## Si3N4 in non-crystalline form, reaction Si-N + H2 → Si-H + H-N of one molecule with one Si-N bond, for one representative 1.75 Å Si–N bond, attacked Si coordinated by 4 N, leaving N by 3 Si, at 113° and 123° to the breaking bond
r²SCAN+rVV10 results
remark: barely checked against measurements; a learned potential made the glass; probably about 0.2 eV too low, to judge by coupled cluster on molecules; the attacked bond doesn't fully break
transition-state energy (relative to the free gas and the empty glass): 2.42 eV
activation barrier (from the molecule's lowest state beside the bond): 1.46 eV

## clean Cu(111) surface, reaction Ru(dmbd)(CO)3 → Ru(dmbd)(CO)2* + CO* (Ru(dmbd)(CO)3 = tricarbonyl(2,3-dimethylbutadiene)ruthenium) at a full inhibitor layer of ethanol (bound by EtOH → C2H5O* + ½ H2; 4.7 per nm²), supercell area of 1.48 nm²
optB88-vdW//r²SCAN+rVV10 results
remark: not checked against measurements; from a constrained structure, not a true saddle; the inhibitors move aside, over an unknown barrier
transition-state energy (relative to the separated reactants): 0.48 eV
activation barrier (from the adsorbed state): 1.11 eV

## clean TiN(100), reaction [C4H12NSi]* + Hf(NMe2)4 → NMe2* + [C4H12NSi]Hf(NMe2)3* (Hf(NMe2)4 = tetrakis(dimethylamido)hafnium) at a full inhibitor layer of bis(dimethylamino)dimethylsilane (bound by SiMe2(NMe2)2 → SiC4H12N* + C2H6N*; 1.1 per nm²), supercell area of 1.78 nm²
r²SCAN+rVV10 results
remark: not checked against measurements; a higher saddle may lie on the way; an unconfirmed saddle; other bonds change too
transition-state energy (relative to the separated reactants): 1.77 eV
activation barrier (from the adsorbed state): 2.62 eV

## organosilicate glass (SiCOH) with two methyl groups to three Si (modelled as Si27C18O45H54), reaction Si-CH3 + H2S → Si-SH + CH4 of one molecule with one Si-CH3 bond, at one 1.84 Å bond picked as typical, with the attacked Si bonded to 3 O and 1 C, and the leaving C to 3 H and 1 Si at angles of 111°, 111° and 111° to the bond
rev-vdW-DF2 on r²SCAN+rVV10 geometries results
remark: barely checked against measurements; the glass is a bond-switching model; probably about 0.2 eV too low, to judge by coupled cluster on molecules
transition-state energy (relative to the free gas and the empty glass): 2.28 eV
activation barrier (from the molecule's lowest state beside the bond): 2.31 eV

## clean W(110) surface, reaction Ta(NtBu)(NMe2)3 → C10H26N4Ta* + H* (by C-H scission; Ta(NtBu)(NMe2)3 = (tert-butylimido)tris(dimethylamido)tantalum) at a full inhibitor layer of butanethiol (bound by BuSH → C4H9* + S* + ½ H2; 2.7 per nm²), less one molecule per cell,, supercell area of 1.48 nm²
rev-vdW-DF2//r²SCAN+rVV10 results
remark: not checked against measurements; an unconfirmed saddle; the inhibitors move aside, over an unknown barrier
transition-state energy (relative to the separated reactants): 0.01 eV
activation barrier (from the adsorbed state): 0.78 eV
shift of the transition-state energy by the inhibitor (inhibited less uninhibited surface, each at its best site): 3.39 eV

## amorphous SiO2 with 4.1 OH per nm², reaction O-[C4H12NSi]* + Hf(NO3)4 → O-Hf(NO3)3* + [C4H12NSi]NO3 at a full inhibitor layer of bis(dimethylamino)dimethylsilane (bound by SiMe2(NMe2)2 + H* → SiC4H12N* + C2H7N; 2.1 per nm²), 1.45 nm² cell
r²SCAN+rVV10 results
remark: not checked against measurements; one patch of a glass that a learned potential made; the slab has a lower form
transition-state energy (relative to the separated reactants): 1.70 eV
activation barrier (from the adsorbed state): 2.24 eV
reaction energy (from the separated reactants to the adsorbed products): 0.10 eV
reaction energy (from the separated reactants to the separated products): 0.55 eV

## amorphous Al2O3 surface bearing 7.2 OH groups per nm², reaction [C2F3O2]* + MoO2Cl2 → Cl* + [C2F3O2]MoO2Cl* at a full inhibitor layer of CF3COOH (bound by CF3COOH + OH* → C2O2F3* + H2O; 3.6 per nm²), less one molecule per cell,, supercell area of 1.11 nm²
HSE06-D3(BJ)//r²SCAN+rVV10 results
remark: not checked against measurements; one patch of a glass that a learned potential made; the slab has a lower form
transition-state energy (relative to the separated reactants): 0.37 eV
activation barrier (from the adsorbed state): 1.55 eV

## hydroxylated monoclinic ZrO2 (-111) surface with a bridging OH density of 4.5 nm⁻², reaction O-H* + MoO2Cl2 → O-MoO2Cl* + HCl at a full inhibitor layer of ethanol (bound by EtOH + OH* → C2H5O* + H2O; 4.5 per nm²), less one molecule per cell,, supercell area of 1.33 nm²
rev-vdW-DF2//r²SCAN+rVV10 results
remark: not checked against measurements; a higher saddle may lie on the way; an unconfirmed saddle
transition-state energy (relative to the separated reactants): -1.40 eV
activation barrier (from the adsorbed state): 0.29 eV
shift of the transition-state energy by the inhibitor (inhibited less uninhibited surface, each at its best site): 0.31 eV

## clean Ru(0001) surface, reaction [C4H7O]* + Ru(tmm)(CO)3 → [C4H7O]Ru(tmm)(CO)2* + CO (Ru(tmm)(CO)3 = tricarbonyl(trimethylenemethane)ruthenium) at a full inhibitor layer of butanal (bound by butanal → C4H7O* + ½ H2; 3.8 per nm²), less one molecule per cell,, supercell area of 1.57 nm²
r²SCAN+rVV10 results
remark: not checked against measurements; from a constrained structure, not a true saddle
transition-state energy (relative to the separated reactants): -0.85 eV

## clean Co(0001) surface, reaction CoCp2 → C10H9Co* + H* (by C-H scission; CoCp2 = bis(cyclopentadienyl)cobalt) at a full inhibitor layer of acetylacetone (enol) (bound by Hacac → C5H7O2* + ½ H2; 2.7 per nm²), supercell area of 1.47 nm²
rev-vdW-DF2//r²SCAN+rVV10 results
remark: not checked against measurements; the inhibitors move aside, over an unknown barrier
transition-state energy (relative to the separated reactants): 1.87 eV
activation barrier (from the adsorbed state): 2.46 eV
shift of the transition-state energy by the inhibitor (inhibited less uninhibited surface, each at its best site): 2.92 eV

## clean Mo(110) surface, reaction MoCl5 → MoCl4* + Cl* at a full inhibitor layer of ethanethiol (bound by EtSH → C2H5S* + ½ H2; 5.9 per nm²), supercell area of 1.54 nm²
optB88-vdW//r²SCAN+rVV10 results
remark: not checked against measurements; the inhibitors move aside, over an unknown barrier; the top may be a constrained point on the way into the layer
transition-state energy (relative to the separated reactants): -0.76 eV

## amorphous TiO2 surface bearing 4.1 OH groups per nm², reaction O-H* + MoCl5 → O-MoCl4* + HCl, supercell area of 1.46 nm²
optB88-vdW//r²SCAN+rVV10 results
remark: r2SCAN+rVV10 missed its lab check on barriers; one patch of a glass that a learned potential made
transition-state energy (relative to the separated reactants): -0.90 eV

## bridged organosilica glass (SiCOH) with 25% CH2 and 75% O bridges (simulated as Si32C16O48H32), reaction Si-C + NH3 → Si-NH2 + H-C of one molecule with one Si-C bond, 3-bond average, typical sites
r²SCAN on r²SCAN+rVV10 geometries results
remark: barely checked against measurements; the glass is a bond-switching model; probably about 0.2 eV too low, to judge by coupled cluster on molecules
transition-state energy (relative to the free gas and the empty glass): 2.45 eV
activation barrier (from the molecule's lowest state beside the bond): 2.66 eV

## fluorosilicate glass (SiOF) with 7% F (modelled as Si36F8O68), reaction Si-O + HCl → Si-Cl + H-O of one molecule with one Si-O bond, at one 1.62 Å bond picked for a low product, with the attacked Si bonded to 1 F and 3 O, and the leaving O to 2 Si at an angle of 135° to the bond
rev-vdW-DF2 on r²SCAN+rVV10 geometries results
remark: barely checked against measurements; the glass is a bond-switching model; probably about 0.2 eV too low, to judge by coupled cluster on molecules
transition-state energy (relative to the free gas and the empty glass): 1.16 eV
activation barrier (from the molecule's lowest state beside the bond): 1.52 eV

## amorphous WO3 surface bearing 4.1 OH groups per square nanometer, a model of the native oxide on W metal, reaction O-[C5H13O2Si]* + Ru(EtCp)2 → O-Ru(EtCp)* + [C5H13O2Si]EtCp (Ru(EtCp)2 = bis(ethylcyclopentadienyl)ruthenium) at a full inhibitor layer of trimethoxy(propyl)silane (bound by Si(nPr)(OMe)3 + H* → SiC5H13O2* + CH4O; 2.0 per nm²), less one molecule per cell,, supercell area of 1.46 nm²
r²SCAN+rVV10 results
remark: not checked against measurements; from a constrained structure, not a true saddle; one patch of a glass that a learned potential made
transition-state energy (relative to the separated reactants): 4.28 eV
activation barrier (from the adsorbed state): 5.32 eV

## a-SiCN:H with 39 at.% H (modeled as Si36N22C28H54), reaction Si-C + H2S → Si-SH + H-C of one molecule with one Si-C bond, 3-bond average, typical sites
r²SCAN on r²SCAN+rVV10 geometries results
remark: barely checked against measurements; the glass is a bond-switching model; probably about 0.2 eV too low, to judge by coupled cluster on molecules; many such bonds gave no path
transition-state energy (relative to the free gas and the empty glass): 2.97 eV
activation barrier (from the molecule's lowest state beside the bond): 2.16 eV

## otherwise H-terminated 4H-SiC(000-1) with bilayer steps, reaction SiH2(g) → SiH2* (addition to dangling bonds; the Si atom bridges the two sites) at two neighbouring atoms of a step's edge (bare Si and bare Si), surface supercell of 2.62 nm²
HSE06-D3(BJ)//r²SCAN+rVV10 results
remark: r2SCAN+rVV10 missed its lab check on barriers; a spin crossing wasn't calculated; a structure isn't fully relaxed; its electronic state is in doubt; the saddle may be that of another motion
transition-state energy (relative to the separated reactants): -2.91 eV

## Zn2SiO4 in non-crystalline form, reaction Zn-O + H2O → Zn-OH + H-O of one molecule with one Zn-O bond, 3-bond average, typical sites
r²SCAN+rVV10 results
remark: barely checked against measurements; a learned potential made the glass; probably about 0.2 eV too low, to judge by coupled cluster on molecules; the search is unsure in glasses with a metal; many such bonds gave no path; at some sites the attacked bond doesn't fully break; a higher saddle may lie on the way; at some sites a higher saddle may lie on the way; at some sites it includes a lasting rearrangement of the glass
transition-state energy (relative to the free gas and the empty glass): 0.98 eV

## amorphous HfO2 surface bearing 6.7 OH groups per nm², reaction O-H* + Hf(NMe2)4 → O-Hf(NMe2)3* + HNMe2 (Hf(NMe2)4 = tetrakis(dimethylamido)hafnium) at a full inhibitor layer of methanesulfonic acid (bound by MeSO3H + OH* → CH3SO3* + H2O; 4.2 per nm²), supercell area of 1.19 nm²
optB88-vdW//r²SCAN+rVV10 results
remark: not checked against measurements; a surface atom is drawn up, over an unknown barrier; from a constrained structure, not a true saddle; one patch of a glass that a learned potential made; the top may be a constrained point on the way into the layer
transition-state energy (relative to the separated reactants): 0.15 eV
shift of the transition-state energy by the inhibitor (inhibited less uninhibited surface, each at its best site): 2.16 eV

## hydrogenated amorphous silicon nitride (SiN:H) with 20% H (modelled as Si44N62H26), reaction Si-H + HF → Si-F + H2 of one molecule with one Si-H bond, at one 1.49 Å bond picked for a low product, with the attacked Si bonded to 1 H and 3 N, and the leaving H to 1 Si
PBE0-D3(BJ) on r²SCAN+rVV10 geometries results
remark: barely checked against measurements; the glass is a bond-switching model; probably about 0.2 eV too low, to judge by coupled cluster on molecules
transition-state energy (relative to the free gas and the empty glass): 1.04 eV
activation barrier (from the molecule's lowest state beside the bond): 1.11 eV

## a-MoO3 surface (4.1 OH nm⁻²) representing the native oxide of molybdenum, reaction O-H* + MoCl5 → O-MoCl4* + HCl at a full inhibitor layer of 3-hexyne (bound by hexyne + H* → C6H11*; 2.7 per nm²), supercell area of 1.46 nm²
r²SCAN+rVV10 results
remark: not checked against measurements; a higher saddle may lie on the way; from a constrained structure, not a true saddle; one patch of a glass that a learned potential made; the products lie above the transition state
transition-state energy (relative to the separated reactants): -0.12 eV
shift of the transition-state energy by the inhibitor (inhibited less uninhibited surface, each at its best site): 0.17 eV

## Hf2Si2O5N2 in non-crystalline form, reaction Hf-O + H2O → Hf-OH + H-O of one molecule with one Hf-O bond, a single 1.96 Å bond, picked for its low product energy, between the attacked Hf (bound to 6 O) and the leaving O (bound to 2 Hf, bond angle 147°)
PBE0-D3(BJ) on r²SCAN+rVV10 geometries results
remark: barely checked against measurements; a learned potential made the glass; other bonds change too; probably about 0.2 eV too low, to judge by coupled cluster on molecules; the search is unsure in glasses with a metal; the attacked bond doesn't fully break
transition-state energy (relative to the free gas and the empty glass): -0.65 eV
activation barrier (from the molecule's lowest state beside the bond): 1.02 eV

## amorphous SiOₓ with x = 1.5 (modelled as Si44O66), reaction Si-Si + NH3 → Si-NH2 + H-Si of one molecule with one Si-Si bond, at one 2.29 Å bond picked as typical, with the attacked Si bonded to 2 O and 2 Si, and the leaving Si to 1 O and 3 Si at angles of 101°, 104° and 110° to the bond
rev-vdW-DF2 on r²SCAN+rVV10 geometries results
remark: barely checked against measurements; the glass is a bond-switching model; other bonds change too; probably about 0.2 eV too low, to judge by coupled cluster on molecules
transition-state energy (relative to the free gas and the empty glass): 2.57 eV
activation barrier (from the molecule's lowest state beside the bond): 3.14 eV

## amorphous Ta2O5 surface bearing 4.7 OH groups per nm², reaction O-H* + HfCl4 → O-HfCl3* + HCl at a full inhibitor layer of ethanol (bound by EtOH + OH* → C2H5O* + H2O; 4.7 per nm²), less one molecule per cell,, supercell area of 1.27 nm²
r²SCAN+rVV10 results
remark: not checked against measurements; one patch of a glass that a learned potential made; the slab has a lower form
transition-state energy (relative to the separated reactants): -1.06 eV
activation barrier (from the adsorbed state): 0.31 eV
shift of the transition-state energy by the inhibitor (inhibited less uninhibited surface, each at its best site): 0.32 eV
reaction energy (from the separated reactants to the adsorbed products): -1.53 eV
reaction energy (from the separated reactants to the separated products): -1.45 eV